First-principles data

Within MS1, Sr2In3Bi2(1 0 0) surface in C2/m (11.2 Å thick film) is found to have a mean density of states in a window of roughly ±0.2 eV centred on EF of 0.451 states/eV per atom.
Within DFT-PBEsol, the (110) surface of Fe2Co3Pt5 in P4/mmm (3.8 Å film) is found to have a magnetization M of 1.5 μ_B/atom.
The (11-20) surface of HfPd2P2 in P-3m1 (3.9 Å film) was studied in DFT (LDA), where its E_vac − EF equals 5.1 eV.
Within DFT-r2SCAN, Rb3RhH6(1 1 0) surface in Fm-3m (6.1 Å thick film) is found to have an electron affinity of 0.9 eV.
Experimentally, bulk LiCl (rock-salt, Fm-3m) has a band gap of 9.5 eV (approximate). The (10-10) surface of LiCl in P63/mmc (12.3 Å film) was studied in HSE12s, where its calculated direct band gap equals 7.062 eV.
A Mg_Ta center in TaCr2 in Fd-3m (1 of 8 replaced) was studied in r2SCAN+SOC, where its energy of substitution equals 1.4 eV.
When Ni3Si (Pm-3m) is measured, the band gap is 0 eV (metallic, no gap). L12 trinickel silicide was studied in DFT-HSE06, where its calculated energy gap equals 0.0 eV.
Within DD-PBE0, a neutral Te vacancy (site 2 of 4) in Pb6CdTe7 in I4/mmm (28-atom cell) is found to have a calculated highest occupied to lowest unoccupied eigenvalue gap of 0.079 eV.